When Si at a subsurface interstitial site of Cu(100) (Si: 1.7 at./nm², strongest-binding site 2.15–4.3 Å deep) is calculated with rev-vdW-DF2 (remark: metastable, as a structure with a displaced host atom lies over 1 eV lower), the vibrational frequency of Si in the fixed host (lowest of three modes) is 335 cm⁻¹, the vibrational frequency of Si in the fixed host (middle of three modes) is 337 cm⁻¹ and the vibrational frequency of Si in the fixed host (highest of three modes) is 415 cm⁻¹.